Simulation summary

Crystal, Functional, Remark, G(products) − G(reactants) at 298 K and 1 bar [kJ mol⁻¹], G(products) − G(reactants) at 500 K and 1 bar [kJ mol⁻¹], G(products) − G(reactants) at 700 K and 1 bar [kJ mol⁻¹]
gas-phase reaction [GaH2Me]2 → 2 GaH2Me, ωB97M-V//PBE0-D3(BJ), not checked against measurements, 43, 7, -28